Simulation summary

Cu2HgSnTe2S2 in Fmm2, No. 42 / r2SCAN+rVV10 / NN Cu–S separation 2.32 Å / NN Sn–S separation 2.48 Å / NN Cu–Te separation 2.56 Å / NN Hg–S separation 2.63 Å